DFT results

compound, symmetry, functional, result
AsBaClO2, No. 63, r2SCAN, electron effective mass 1.00 m_0
GaCrF3, P-1, r2SCAN+U+rVV10, shortest Cr–F bond length 1.95 Å; shortest Ga–F bond length 2.00 Å
Ba3Bi2Sb2Zn2, No. 12, r2SCAN+rVV10, R at λ = 450 nm 44 %; R at λ = 550 nm 45 %; R at λ = 633 nm 43 %; R at λ = 650 nm 43 %
MgCdS2, P-4m2, r2SCAN, electron effective mass m_n* (density of states) 0.24 m_0; conduction band effective density of states N_c at 300 K 3e+18 cm^-3; energy separation to the next conduction band 1.44 eV; m_h* 1.3 m_0; hole DOS mass m_dh 2.9 m_0; N_v at 300 K 1.2e+20 cm^-3
CuScSe3Sr, No. 11, HSE06, computed band-gap energy 1.30 eV
CrO6ScV2, No. 1, r2SCAN+U, site-averaged Cr spin moment (incl. induced contributions) 3 μ_B
F6MgV, No. 2, r2SCAN+U, C11 56.9 GPa; C12 -22.4 GPa; C13 19.6 GPa; C22 58.3 GPa; C23 20.7 GPa; C33 95.9 GPa
Ca2LaScSe4, No. 10, r2SCAN+rVV10, "ε″ (interband, 0.5 eV) 2.7; ε″ (interband, 0.75 eV) 3.0; ε″ (interband, 1 eV) 6.4; ε″ (interband, 1.25 eV) 3.5; ε″ (interband, 1.5 eV) 2.2; ε″ (interband, 2 eV) 1.9"